Calculated properties

| crystal | symmetry | functional | site moments (N) [μB] |
|---|---|---|---|
| Sc4Bi2N (scandium bismuth nitride) | I4/mmm, tetragonal | r²SCAN | -0.04 |